Calculated properties

According to PBEsol, Ca4Si6BC (R3) (remark: doubtful: it includes the strain energy of another functional's geometry) has a ΔE_mix vs. R32 Ca2Si3C and R32 Ca2Si3B of -13.52 meV atom⁻¹.